compound; symmetry; case; method; remark; result
cubic Y2O3; -; Ni-for-Y substitution, on the Y site with 6 O neighbours at a mean 2.28 Å, net spin 2 μB at charge -1 and 1 μB at charge -2, in a metastable form at charge -1; DD-r2SCAN; such values missed their lab check; relaxation energy in charge state -1, from the equilibrium geometry of charge state -2 1.74 eV
HfSiO4; I41/amd; N on O's site, net spin 1 μB at charge +2 and 0 μB at charge +1, in a metastable form at charge +1; DD-r2SCAN; "one charge is never the lowest (negative U); the same atoms are lower as another defect; such values missed their lab check"; "relaxation energy in charge state +2, from the equilibrium geometry of charge state +1 1.34 eV; Huang–Rhys factor on the q = +2 potential energy surface, starting from the q = +1 structure 28; effective phonon energy at charge +2, +2/+1 configuration coordinate 41 meV; relaxation energy in charge state +1, from the equilibrium geometry of charge state +2 1.40 eV; Huang–Rhys factor on the q = +1 potential energy surface, starting from the q = +2 structure 29; effective phonon energy at charge +1, +2/+1 configuration coordinate 42 meV"
ordered Hf0.5Zr0.5O2; Pc; Sr-for-Hf substitution, net spin 0 μB at charge 0 and 1 μB at charge -1; HSE06; "a lower electronic state was found; one charge is never the lowest (negative U); from an extrapolated curve; such values missed their lab check"; "relaxation energy in charge state -1, from the equilibrium geometry of charge state 0 4.34 eV; Huang–Rhys factor on the q = -1 potential energy surface, starting from the q = 0 structure 170"
α-quartz SiO2; P3221; complex of a Sn-for-Si substitution and a S-for-O substitution, net spin 1 μB at charge +3 and 0 μB at charge +2, in a metastable form at charge +3; HSE06; "it has rearranged away from the named sites; one charge is never the lowest (negative U); an unsure charge correction; such values missed their lab check"; "relaxation energy in charge state +3, from the equilibrium geometry of charge state +2 1.14 eV; Huang–Rhys factor on the q = +3 potential energy surface, starting from the q = +2 structure 39; effective phonon energy at charge +3, +3/+2 configuration coordinate 22 meV; relaxation energy in charge state +2, from the equilibrium geometry of charge state +3 1.27 eV; Huang–Rhys factor on the q = +2 potential energy surface, starting from the q = +3 structure 44; effective phonon energy at charge +2, +3/+2 configuration coordinate 22 meV"
cubic diamond (C); -; Be–vacancy pair, net spin 1 μB at charge +1 and 0 μB at charge 0; r2SCAN; "one charge would lose its carrier to a band; such values missed their lab check"; "relaxation energy in charge state +1, from the equilibrium geometry of charge state 0 0.11 eV; Huang–Rhys factor on the q = +1 potential energy surface, starting from the q = 0 structure 1.4; effective phonon energy at charge +1, +1/0 configuration coordinate 79 meV; relaxation energy in charge state 0, from the equilibrium geometry of charge state +1 0.14 eV; Huang–Rhys factor on the q = 0 potential energy surface, starting from the q = +1 structure 1.8; effective phonon energy at charge 0, +1/0 configuration coordinate 81 meV"
rhombohedral LaAlO3; R-3c; Bi on Al's site, net spin 1 μB at charge +1 and 0 μB at charge 0; HISS; "one charge is never the lowest (negative U); such values missed their lab check"; "relaxation energy in charge state +1, from the equilibrium geometry of charge state 0 1.37 eV; Huang–Rhys factor on the q = +1 potential energy surface, starting from the q = 0 structure 52; effective phonon energy at charge +1, +1/0 configuration coordinate 22 meV; relaxation energy in charge state 0, from the equilibrium geometry of charge state +1 1.33 eV; Huang–Rhys factor on the q = 0 potential energy surface, starting from the q = +1 structure 41; effective phonon energy at charge 0, +1/0 configuration coordinate 27 meV"
diamond cubic Si; -; complex of N at an interstitial site and substitutional As, net spin 0 μB at charge +2 and 1 μB at charge +1; HISS; "one charge is never the lowest (negative U); the pair isn't bound at some charges; such values missed their lab check"; "relaxation energy in charge state +2, from the equilibrium geometry of charge state +1 0.17 eV; Huang–Rhys factor on the q = +2 potential energy surface, starting from the q = +1 structure 6.3; effective phonon energy at charge +2, +2/+1 configuration coordinate 26 meV; relaxation energy in charge state +1, from the equilibrium geometry of charge state +2 0.10 eV; Huang–Rhys factor on the q = +1 potential energy surface, starting from the q = +2 structure 4.1; effective phonon energy at charge +1, +2/+1 configuration coordinate 25 meV"
zinc-blende ZnTe; -; Zn monovacancy, net spin 1 μB at charge -1 and 0 μB at charge -2; DD-r2SCAN; "from an extrapolated curve; such values missed their lab check"; "relaxation energy in charge state -1, from the equilibrium geometry of charge state -2 0.11 eV; Huang–Rhys factor on the q = -1 potential energy surface, starting from the q = -2 structure 10"
alpha-Al2O3; -; Ge-for-Al substitution, net spin 1 μB at charge -2 and 0 μB at charge -3; r2SCAN; "one charge is never the lowest (negative U); such values missed their lab check"; "relaxation energy in charge state -2, from the equilibrium geometry of charge state -3 1.59 eV; Huang–Rhys factor on the q = -2 potential energy surface, starting from the q = -3 structure 35; effective phonon energy at charge -2, -2/-3 configuration coordinate 38 meV; relaxation energy in charge state -3, from the equilibrium geometry of charge state -2 1.51 eV; Huang–Rhys factor on the q = -3 potential energy surface, starting from the q = -2 structure 32; effective phonon energy at charge -3, -2/-3 configuration coordinate 40 meV"
bixbyite In2O3; Ia-3; C on O's site, net spin 1 μB at charge +5 and 0 μB at charge +4, in a metastable form at charge +4; HISS; "it has rearranged away from the named sites; one charge is never the lowest (negative U); the same atoms are lower as another defect; an unsure charge correction; from an extrapolated curve; such values missed their lab check"; "relaxation energy in charge state +4, from the equilibrium geometry of charge state +5 0.64 eV; Huang–Rhys factor on the q = +4 potential energy surface, starting from the q = +5 structure 28"
cubic Cu2O; Pn-3m; N-for-O substitution, net spin 1 μB at charge 0 and 0 μB at charge -1; r2SCAN; such values missed their lab check; "relaxation energy in charge state 0, from the equilibrium geometry of charge state -1 0.05 eV; Huang–Rhys factor on the q = 0 potential energy surface, starting from the q = -1 structure 2.4; effective phonon energy at charge 0, 0/-1 configuration coordinate 7 meV; relaxation energy in charge state -1, from the equilibrium geometry of charge state 0 0.05 eV; Huang–Rhys factor on the q = -1 potential energy surface, starting from the q = 0 structure 2.4; effective phonon energy at charge -1, 0/-1 configuration coordinate 7 meV"
rutile (TiO2); -; Re-for-Ti substitution, net spin 1 μB at charge +2 and 2 μB at charge +1, in a metastable form at charge +1; DD-r2SCAN; "depends on the cell's size; such values missed their lab check"; "relaxation energy in charge state +2, from the equilibrium geometry of charge state +1 0.86 eV; Huang–Rhys factor on the q = +2 potential energy surface, starting from the q = +1 structure 17; effective phonon energy at charge +2, +2/+1 configuration coordinate 42 meV; relaxation energy in charge state +1, from the equilibrium geometry of charge state +2 0.80 eV; Huang–Rhys factor on the q = +1 potential energy surface, starting from the q = +2 structure 16; effective phonon energy at charge +1, +2/+1 configuration coordinate 41 meV"
wurtzite ZnO; P63mc; Te-for-O substitution, net spin 0 μB at charge +2 and 1 μB at charge +1; DD-r2SCAN; "a lower electronic state was found; such values missed their lab check"; "relaxation energy in charge state +2, from the equilibrium geometry of charge state +1 1.42 eV; relaxation energy in charge state +1, from the equilibrium geometry of charge state +2 2.01 eV"
3C-SiC; -; B-for-C substitution, net spin 1 μB at charge 0 and 0 μB at charge -1; HSE06; such values missed their lab check; "relaxation energy in charge state 0, from the equilibrium geometry of charge state -1 0.34 eV; Huang–Rhys factor on the q = 0 potential energy surface, starting from the q = -1 structure 4.8; effective phonon energy at charge 0, 0/-1 configuration coordinate 63 meV; relaxation energy in charge state -1, from the equilibrium geometry of charge state 0 0.43 eV; Huang–Rhys factor on the q = -1 potential energy surface, starting from the q = 0 structure 5.4; effective phonon energy at charge -1, 0/-1 configuration coordinate 74 meV"
zinc-blende CdTe; -; native Te interstitial, net spin 0 μB at charge +2 and 1 μB at charge +1; HISS; "the same atoms are lower as another defect; from an extrapolated curve; such values missed their lab check"; relaxation energy in charge state +2, from the equilibrium geometry of charge state +1 0.93 eV
beta-Ga2O3; -; Nb-for-Ga substitution, on the Ga site with 6 O neighbours at a mean 2.00 Å, net spin 0 μB at charge +2 and 1 μB at charge +1; HSE06; such values missed their lab check; "relaxation energy in charge state +2, from the equilibrium geometry of charge state +1 1.06 eV; Huang–Rhys factor on the q = +2 potential energy surface, starting from the q = +1 structure 21; effective phonon energy at charge +2, +2/+1 configuration coordinate 44 meV; relaxation energy in charge state +1, from the equilibrium geometry of charge state +2 1.08 eV; Huang–Rhys factor on the q = +1 potential energy surface, starting from the q = +2 structure 22; effective phonon energy at charge +1, +2/+1 configuration coordinate 43 meV"
baddeleyite-type HfO2; -; complex of H at an interstitial site and a Sn-for-Hf substitution, net spin 0 μB at charge +1 and 1 μB at charge 0; r2SCAN; "one charge is never the lowest (negative U); from an extrapolated curve; such values missed their lab check"; "relaxation energy in charge state 0, from the equilibrium geometry of charge state +1 0.99 eV; Huang–Rhys factor on the q = 0 potential energy surface, starting from the q = +1 structure 21"
cassiterite (SnO2); -; Ti-for-Sn substitution, net spin 1 μB at charge +1 and 0 μB at charge 0; DD-r2SCAN; "from an extrapolated curve; such values missed their lab check"; "relaxation energy in charge state +1, from the equilibrium geometry of charge state 0 1.27 eV; Huang–Rhys factor on the q = +1 potential energy surface, starting from the q = 0 structure 37"
β-Si3N4; P63/m; Al on Si's site next to interstitial H, net spin 0 μB at charge 0 and 1 μB at charge -1, in a metastable form at charge 0; HSE06; "a lower electronic state was found; one charge is never the lowest (negative U); such values missed their lab check"; relaxation energy in charge state 0, from the equilibrium geometry of charge state -1 4.61 eV
MgO; Fm-3m; interstitial O, net spin 0 μB at charge 0 and 1 μB at charge -1; HSE06; "one charge is never the lowest (negative U); such values missed their lab check"; "relaxation energy in charge state 0, from the equilibrium geometry of charge state -1 3.13 eV; Huang–Rhys factor on the q = 0 potential energy surface, starting from the q = -1 structure 29; effective phonon energy at charge 0, 0/-1 configuration coordinate 112 meV; effective phonon energy at charge -1, 0/-1 configuration coordinate 75 meV; emission bandwidth at 0 K for hole capture by a center of charge -1 0.90 eV"
wurtzite AlN; P63mc; complex of a N monovacancy and a Ca-for-Al substitution, net spin 0 μB at charge 0 and 1 μB at charge -1; HISS; such values missed their lab check; "relaxation energy in charge state 0, from the equilibrium geometry of charge state -1 0.87 eV; Huang–Rhys factor on the q = 0 potential energy surface, starting from the q = -1 structure 16; effective phonon energy at charge 0, 0/-1 configuration coordinate 47 meV; relaxation energy in charge state -1, from the equilibrium geometry of charge state 0 0.87 eV; Huang–Rhys factor on the q = -1 potential energy surface, starting from the q = 0 structure 15; effective phonon energy at charge -1, 0/-1 configuration coordinate 49 meV"
bromellite (BeO); -; Be monovacancy, net spin 1 μB at charge -1 and 0 μB at charge -2; HSE06; such values missed their lab check; "relaxation energy in charge state -1, from the equilibrium geometry of charge state -2 0.92 eV; Huang–Rhys factor on the q = -1 potential energy surface, starting from the q = -2 structure 8.9; effective phonon energy at charge -1, -1/-2 configuration coordinate 90 meV; relaxation energy in charge state -2, from the equilibrium geometry of charge state -1 1.31 eV; Huang–Rhys factor on the q = -2 potential energy surface, starting from the q = -1 structure 11; effective phonon energy at charge -2, -1/-2 configuration coordinate 108 meV"
2H-WS2; P63/mmc; vacancy of W, net spin 0 μB at charge 0 and 1 μB at charge -1; DD-r2SCAN; such values missed their lab check; "relaxation energy in charge state 0, from the equilibrium geometry of charge state -1 0.07 eV; Huang–Rhys factor on the q = 0 potential energy surface, starting from the q = -1 structure 4.3; effective phonon energy at charge 0, 0/-1 configuration coordinate 16 meV; relaxation energy in charge state -1, from the equilibrium geometry of charge state 0 0.08 eV; Huang–Rhys factor on the q = -1 potential energy surface, starting from the q = 0 structure 4.5; effective phonon energy at charge -1, 0/-1 configuration coordinate 17 meV"
hexagonal La2O3; P-3m1; N on O's site, net spin 1 μB at charge +6 and 0 μB at charge +5, in a metastable form at charge +5; r2SCAN; "it has rearranged away from the named sites; one charge is never the lowest (negative U); an unsure charge correction; one charge would lose its carrier to a band; such values missed their lab check"; relaxation energy in charge state +5, from the equilibrium geometry of charge state +6 1.99 eV
hexagonal GaN; -; complex of a Mn-for-Ga substitution and a Ge-for-Ga substitution, net spin 3 μB at charge +2 and 4 μB at charge +1; HSE06; "the pair isn't bound at some charges; such values missed their lab check"; "relaxation energy in charge state +2, from the equilibrium geometry of charge state +1 0.60 eV; Huang–Rhys factor on the q = +2 potential energy surface, starting from the q = +1 structure 11; effective phonon energy at charge +2, +2/+1 configuration coordinate 47 meV; relaxation energy in charge state +1, from the equilibrium geometry of charge state +2 0.72 eV; Huang–Rhys factor on the q = +1 potential energy surface, starting from the q = +2 structure 13; effective phonon energy at charge +1, +2/+1 configuration coordinate 49 meV"
sinoite (Si2N2O); -; F-for-O substitution, net spin 1 μB at charge 0 and 0 μB at charge -1, in a metastable form at charge 0; DD-r2SCAN; "one charge is never the lowest (negative U); it has rearranged away from the named sites; such values missed their lab check"; "relaxation energy in charge state 0, from the equilibrium geometry of charge state -1 2.43 eV; relaxation energy in charge state -1, from the equilibrium geometry of charge state 0 3.31 eV"
tetragonal TiSrO3; I4/mcm; Re-for-Ti substitution, net spin 2 μB at charge +1 and 3 μB at charge 0; r2SCAN; "depends on the cell's size; may include a distortion of the host itself; such values missed their lab check"; "relaxation energy in charge state +1, from the equilibrium geometry of charge state 0 0.70 eV; Huang–Rhys factor on the q = +1 potential energy surface, starting from the q = 0 structure 12; effective phonon energy at charge +1, +1/0 configuration coordinate 43 meV; relaxation energy in charge state 0, from the equilibrium geometry of charge state +1 0.64 eV; Huang–Rhys factor on the q = 0 potential energy surface, starting from the q = +1 structure 11; effective phonon energy at charge 0, +1/0 configuration coordinate 41 meV"
monoclinic ZnGaInO4; P2/m; complex of a Ga monovacancy and a Sn-for-Ga substitution, with its cations ordered, net spin 1 μB at charge +1 and 2 μB at charge 0, in a metastable form at charge +1; r2SCAN; "may be a broken-symmetry spin state; one charge is never the lowest (negative U); the spin is unsure; one charge would lose its carrier to a band; from an extrapolated curve; such values missed their lab check"; "relaxation energy in charge state +1, from the equilibrium geometry of charge state 0 0.38 eV; Huang–Rhys factor on the q = +1 potential energy surface, starting from the q = 0 structure 10"
tetragonal GeO2; -; Co-for-Ge substitution, net spin 2 μB at charge -1 and 3 μB at charge -2, in a metastable form at charge -1; HISS; "a lower electronic state was found; such values missed their lab check"; "relaxation energy in charge state -1, from the equilibrium geometry of charge state -2 1.20 eV; Huang–Rhys factor on the q = -1 potential energy surface, starting from the q = -2 structure 16; effective phonon energy at charge -1, -1/-2 configuration coordinate 71 meV; relaxation energy in charge state -2, from the equilibrium geometry of charge state -1 1.27 eV; Huang–Rhys factor on the q = -2 potential energy surface, starting from the q = -1 structure 17; effective phonon energy at charge -2, -1/-2 configuration coordinate 68 meV"